Formula & Space group & System & Functional & Remark & Result \\
\hline
hydroxylated monoclinic HfO2(-111) with terminal and bridging OH densities of 2.3 and 2.3 nm⁻² respectively & - & band of the antisymmetric Si-C stretch of CH3 bonded to Si (mixed with the rock of CH3 bonded to Si; 2 modes per cell) at the reacting site after the step O-H* + SiMe3(NMe2) → O-SiMe3* + HNMe2, 1.3 nm² cell & r2SCAN+rVV10 & not checked against measurements; the product may have lower forms & surface-normal component of the infrared intensity per cell 0.4 km/mol \\
ordered Mg0.125Zn0.875Se & F-43m, no. 216 & bromine substitutional on selenium, an ordered alloy, on the 16e site with 3 Zn + 1 Mg neighbours at a mean 2.47 Å & r2SCAN with HSE06 band edges + a hydrogenic model with r2SCAN's band mass & the host's gap may be too narrow; this method missed its lab check & trap level Et − Ev (+1/0) 2.47 eV; trap depth Ec − Et (+1/0) 0.02 eV \\
shorted MIM capacitor with a wurtzite Al0.67Sc0.33N(0001) dielectric and Mo(110) electrodes & - & 8 cation planes thick, ordered alloy with zigzag chains of the rarer cation, bcc Mo strained to fit the film, abrupt single-domain model, with 1/3 N added for each outermost cation at its top interface, polarized toward the top interface & RPBE on r2SCAN+rVV10 geometries & not checked against measurements & electron barrier shift ΔΦe at the upper interface (nonstoichiometric minus stoichiometric) 0.14 eV \\
rutile SnO2 & P42/mnm & Rh on Sn's site, net spin 2 μB at charge +1 and 1 μB at charge 0 & HSE06 & such values missed their lab check & Franck–Condon shift dFC in charge state +1, from the geometry of charge state 0 0.63 eV; mean number of phonons emitted (Huang–Rhys factor) on relaxing in charge state +1 from the charge 0 geometry 11; effective vibrational energy ħΩ of the charge +1 state along the +1/0 configuration coordinate 44 meV; Franck–Condon shift dFC in charge state 0, from the geometry of charge state +1 0.65 eV; mean number of phonons emitted (Huang–Rhys factor) on relaxing in charge state 0 from the charge +1 geometry 12; effective vibrational energy ħΩ of the charge 0 state along the +1/0 configuration coordinate 46 meV \\
amorphous oxide with a metal composition of In:Ga:Zn = 3:2:1 & - & O atom (bonded to 3 In and 1 Ga at 1.88 to 2.53 Å), defect-free, quenched sample 4 & LAK on r2SCAN geometries & such values missed their lab check; a learned potential made the glass & ¹⁷O quadrupole coupling constant (C_Q) 2.00 MHz \\
bixbyite In2O3 & Ia-3 & Ir on In's site, charge +3, spin 3/2, on the In site with 6 O at a mean 2.18 Å, about S6 symmetry, nucleus: Ir with 6 O at 1.93 Å, part of the defect and with the most spin & DD-PBE0 on HSE06 geometries & transition-metal guests' couplings missed their lab check; much of the isotropic part may be the PAW potential's error; the PAW potential made test molecules' isotropic parts too large; the orbital term is left out, and may be large; the isotropic part lacks core polarization & A_iso(¹⁹³Ir) -69.0 MHz \\
clean InP(110) & - & reaction H2O(g) → OH* + H* (dissociative adsorption; OH goes to the In atom and H to the P atom) at two bonded surface atoms (bare In and bare P), 1.47 nm² cell & r2SCAN+rVV10 & - & post-reaction bond distance R(O-In) of the newly formed bond 2.20 angstrom; post-reaction bond distance R(H-P) of the newly formed bond 1.42 angstrom \\
Ru(0001) (clean surface) & - & surface Ru atom (bonded to 9 Ru, and to 2 C and Ni of the adsorbate; 0.1 Å above the adsorbate-free surface's top heavy atom) beside intact adsorbed NiCp2, coverage 0.99 per nm² & r2SCAN+rVV10 & partly dissociated, with a bond stretched by over 18% & shortest Ru–Ru bond length 2.63 angstrom; length of the longest ruthenium–ruthenium bond 2.86 angstrom; minimum Ru–C bond distance to the adsorbed species 2.33 angstrom; longest surface–adsorbate Ru–C bond 2.35 angstrom; length of the Ru-Ni bond to the adsorbed species 2.68 angstrom \\
Re on Mo's site beside O on Te's site in free-standing monolayer 2H-MoTe2 & - & - & HSE06 & a hybrid suits the metal reservoir poorly; not checked against measurements & formation energy when neutral (from hcp Re, O2 gas, bcc Mo and solid Te) 0.00 eV \\
α-cristobalite SiO2(101) with 4.9 single silanols per nm² & - & etch step (*NH)SiF2(CH3) + HCl(g) → *NH2 + SiClF2(CH3)(g) (HCl breaking the last Si-N back bond), 1.63 nm² cell & r2SCAN+rVV10 & - & change in supercell dipole along the outward surface normal, from the pre-reaction surface to the post-reaction surface free of gaseous products -0.08 e Å \\
alpha-Al2O3 & - & defect pair of a carbon substitutional on oxygen and a fluorine substitutional on oxygen, charge +1, spin 1, about C1 symmetry & r2SCAN on HSE06 geometries & the ground state is unsure & spin population summed over all Al atoms 0.19 electrons; spin population summed over all C atoms 1.42 electrons; spin population summed over all F atoms 0.00 electrons; spin population summed over all O atoms 0.39 electrons \\
Th diffusion along the coincidence interface of Ir(111) with TiN(001) & - & matched at 16:11 surface cells, rotated by 4.3°, TiN strained by 3.6% and 0.3% & RPBE & the same calculation in r2SCAN missed its lab check; an idealized interface & Q along [-101] (formation + migration) 3.11 eV; Q along [1-21] (formation + migration) 3.11 eV; minimum activation energy over directions, referenced to bulk diffusion 0.24 eV; segregation-corrected activation energy difference, Qgb + E_seg − Q_bulk (easiest direction) -1.55 eV \\
fluorinated w-ZnO(10-10), 11.9 F nm⁻² & - & reacted acetylacetone (enol) (split into C5H7O2 (on Zn) and H (on O)), coverage 0.75 per nm² & r2SCAN on r2SCAN+rVV10 geometries & the surface is metastable, as it has a lower form; other products may be lower & change in vacuum level on adsorption (after minus before) -1.03 eV \\
alpha-GaN & - & defect pair of a boron substitutional on gallium and a manganese substitutional on gallium, charge +1, spin 3/2, about C1 symmetry, nucleus: Ga with 4 N at 1.93 to 2.00 Å, 3.11 Å from the atom with the most spin & HSE06 & - & e²qQ/h for ⁶⁹Ga 15.2 MHz; quadrupolar asymmetry parameter ηQ 0.54; atomic spin population (Voronoi partitioning) 0.008 electrons; s-orbital spin population in the atom's PAW sphere 0.003 electrons; atomic p spin population ρp (PAW sphere) 0.006 electrons \\
amorphous InZnO_x (In/Zn = 1/1) & - & O atom (bonded to 2 In and 2 Zn; to 2 In and 1 Zn without the defect; 3.44 Å from the defect) at an O vacancy with one H 4.2 Å away (charge +1; as H on metal; the missing O was bonded to 3 In and 1 Zn; the metals nearest to the vacant site are In at 2.0 Å, In at 2.3 Å, In at 2.5 Å, Zn at 2.6 Å and Zn at 2.6 Å) & r2SCAN & such values missed their lab check; a learned potential made the glass & ¹⁷O quadrupole coupling constant (C_Q) -2.24 MHz; ηQ 0.76 \\
amorphous oxide with a metal composition of In:Ga:Zn = 1:4:1 & - & Zn atom (bonded to 4 O at 1.94 to 2.03 Å), defect-free, quenched sample 6 & r2SCAN with semicore states & such values missed their lab check; a learned potential made the glass & ⁶⁷Zn NQCC (C_Q) -18.2 MHz \\
antipolar orthorhombic (Pbca) Hf0.5Zr0.5O2 doped with 6.25 cat.% Er, charge-compensated by oxygen vacancies on 1.56% of the O sites & - & clamped to the polar phase's (001) plane at 0% biaxial strain, in its own lowest orientation, one quasi-random Hf15Zr15Er2O63 cell & r2SCAN+rVV10 & not checked against measurements & energy referenced to the polar Pca21 film -11.4 meV per formula unit \\
near-surface diffusion of atomic H into the Pd(111) slab & - & the most weakly bound atom of an adsorbed layer of 10.1 H atoms/nm² (6 per cell), with the others left on the surface, from its most stable site up to 2.15 Å deep to that 2.15 to 4.3 Å deep & rev-vdW-DF2 & not checked against measurements & overall activation energy (no ZPE) 0.24 eV; ZPE-corrected barrier minus uncorrected barrier 0.07 eV; pre-exponential factor at 300 °C 5.5e+12 s⁻¹ \\
Mo(110) (clean surface) & - & surface Mo atom (bonded to 10 Mo, and to Cl and Al of the adsorbate; 0.1 Å above the adsorbate-free surface's top heavy atom; one of 2 alike) beside reacted AlMeCl2 (split into CH3Al (on Mo) and 2 × Cl (on Mo)), coverage 0.89 per nm² & r2SCAN ΔSCF on r2SCAN+rVV10 geometries & its lab check passed, but had no case like this; other products may be lower & BE(Mo 3d5/2) relative to the Fermi edge with single-line experimental calibration 227.68 eV; EB(Mo 3d5/2) − EB(substrate Mo 3d5/2) -0.22 eV; ΔBE_initial(Mo 3d5/2) vs. substrate peak -0.11 eV; final-state term of ΔEB(Mo 3d5/2) relative to the substrate peak -0.11 eV \\
Ge-I & - & manganese at an interstitial site, at the measured lattice, charge +2, spin 5/2, about Td symmetry, nucleus: Ge with 4 Ge at 2.44 to 2.45 Å, 4.71 Å from the atom with the most spin, mean of 12 alike & r2SCAN on HSE06 geometries & - & atomic spin population (Voronoi partitioning) 0.007 electrons \\
amorphous-phase Ga2O3 & - & one Ne atom & r2SCAN+rVV10 & not checked against measurements; a learned potential made the glass; in some cells the barrier is only a lower bound for its path, or one of the path's saddles is unconfirmed, so the barrier may be too low, or a lower path may be missing & median percolation barrier for permeation through 5 glass cells, each measured from the free gas 2.30 eV; zero-point-corrected permeation barrier (maximum along the most favorable pathway through the glass, referenced to the isolated gas-phase species, median of 5 simulation cells) 2.34 eV; median diffusion activation energy ED (5 cells, maximum along the most favourable pathway through the glass, measured from the most stable site) 2.29 eV; ZPE-corrected Ea for diffusion (energy maximum on the lowest-barrier route through the amorphous solid, relative to the deepest site, median of 5 cells) 2.30 eV \\
wurtzite AlN & - & defect pair of a sulfur substitutional on nitrogen and a titanium substitutional on aluminum, in its lowest form at each charge & r2SCAN & not checked against measurements & trap level Et − Ev (+1/0) 3.47 eV; linear pressure coefficient of ε(+1/0) − E_VBM 7 meV/GPa; linear pressure coefficient of E_CBM − ε(+1/0) 35 meV/GPa \\
4H-SiC (P63mc) with Zn on 2.78% of the C sites (1.3×10²¹ cm⁻³) & - & periodic array of neutral dopants, site beside 4 Si (hexagonal), at the undoped r2SCAN lattice, site symmetry 3m, no spin-orbit coupling & TASK on r2SCAN geometries & not checked against measurements; another form is close in energy, and other methods may prefer it & computed centroid of the minority-spin Zn p-derived in-gap level, measured from the valence band maximum 1.73 eV; computed bottom of the minority-spin Zn p level in the gap above the valence band edge 1.26 eV; computed top of the minority-spin Zn p level in the gap above the valence band edge 2.45 eV; occupation of the Zn p level in the gap, minority spin 64 %; localisation on Zn of the minority-spin Zn p defect level in the gap 30 % \\
amorphous In-Ga-Zn oxide (In:Ga:Zn = 5:1:6) & - & Zn atom (bonded to 4 O at 1.94 to 2.15 Å), defect-free, quenched sample 5 & LAK on r2SCAN geometries & such values missed their lab check; a learned potential made the glass & ⁶⁷Zn NQCC (C_Q) 22.0 MHz \\
O3 on zinc-blende ZnS(110) covered by one H2S per top-layer Zn, one third dissociated to SH + H & - & coverage 0.82 per nm², intact & r2SCAN+rVV10 & not checked against measurements; at best metastable, as a reacted form is lower in r2SCAN+rVV10 & adsorption energy, defined as E(adsorbate/surface) − E(surface) − E(free adsorbate) -0.49 eV \\
gaseous PCl2(SMe) & - & name: dichloro(methanethiolato)phosphine & binary-encounter-Bethe (BEB) theory on G0W0 levels//ωB97X-D3(BJ) & not checked against measurements & Maxwellian EII rate coefficient at kT_e = 2 eV 4.7e-16 m³/s; Maxwellian EII rate coefficient at kT_e = 3 eV 3.9e-15 m³/s; Maxwellian EII rate coefficient at kT_e = 5 eV 2.5e-14 m³/s; Maxwellian EII rate coefficient at kT_e = 10 eV 1.3e-13 m³/s \\
ordered Hf0.5Zr0.5O2 & Pc, no. 7 & oxygen self-interstitial, net spin 0 μB at charge +2 and 1 μB at charge +1, in a metastable form at charge +1 & r2SCAN & one charge is never the lowest (negative U); the carrier changes its orbital on the way; the host also self-traps holes; from an extrapolated curve; such barriers missed their lab check, and real ones can be far lower & classical hole capture barrier at charge +1 from the configuration coordinate diagram 0.67 eV; Marcus barrier for hole capture in charge state +1 0.75 eV \\
TaN (tantalum nitride) & P-6m2, no. 187 & WC-type structure, in tension along [2-1-13], other stresses relaxed & r2SCAN & - & Cauchy stress at 1% tensile strain 5.93 GPa; Cauchy stress at 2.5% tensile strain 14.0 GPa; Cauchy stress at 5% tensile strain 25.5 GPa; Cauchy stress at 7.5% tensile strain 34.3 GPa; Cauchy stress at 10% tensile strain 41.0 GPa; Cauchy stress at 12.5% tensile strain 45.4 GPa \\
quartz-type GeO2 & - & defect pair of a fluorine substitutional on oxygen and an yttrium substitutional on germanium, charge -1, spin 1/2, about C1 symmetry, nucleus: O with 2 Ge at 1.74 to 1.79 Å, 1.79 Å from the atom with the most spin & HSE06 & this charge is never the stable one & isotropic part of the ¹⁷O hyperfine tensor -91.4 MHz; ¹⁷O dipolar hyperfine coupling T (A∥ = a_iso + 2T) -24.3 MHz; ¹⁷O quadrupole coupling constant -6.79 MHz; quadrupolar asymmetry parameter ηQ 0.76; atomic spin population (Voronoi partitioning) 0.146 electrons; s-orbital spin population in the atom's PAW sphere 0.011 electrons \\
amorphous GaZnO_x (Ga/Zn = 1/5) & - & O atom (bonded to 2 Ga and 1 Zn; 3.52 Å from the defect) at an O vacancy holding one H (charge +1; as H on metal; the missing O was bonded to 1 Ga and 3 Zn; nearest metals Ga at 1.8 Å, Zn at 2.1 Å, Zn at 2.6 Å, Zn at 2.8 Å and Ga at 3.2 Å) & r2SCAN & such values missed their lab check; a learned potential made the glass & ¹⁷O quadrupole coupling constant (C_Q) 5.54 MHz; ηQ 0.66 \\
amorphous In-Ga-Zn oxide (In:Ga:Zn = 2:3:1) & - & Ga atom (bonded to 4 O; 2.89 Å from the defect) at interstitial H (charge -1; as H on metal; nearest metals Ga at 1.6 Å, In at 1.9 Å, Ga at 2.9 Å, In at 3.3 Å and Ga at 3.4 Å) & HSE06 on r2SCAN geometries & such values missed their lab check; a learned potential made the glass; usually not the lowest form at this charge; includes a lasting rearrangement of the glass & ⁷¹Ga NMR quadrupolar coupling parameter C_Q 16.7 MHz \\
amorphous InGaO_x (In/Ga = 2/1) & - & O atom (bonded to 3 In; 2.93 Å from the defect) at an O vacancy holding one H (charge +1; as H on metal; the missing O was bonded to 1 In and 2 Ga; nearest metals Ga at 1.9 Å, Ga at 2.5 Å, In at 2.6 Å, In at 2.9 Å and Ga at 3.6 Å) & r2SCAN & not checked against measurements; a learned potential made the glass; without the cell's charged background, about 0.2 eV higher per unit of positive charge; with the core hole its sign may differ & initial-state O 1s core-level binding energy shift relative to the O average in the defect-free film -0.45 eV; initial-state chemical shift of the O 1s XPS binding energy from the same atom's defect-free value 0.13 eV \\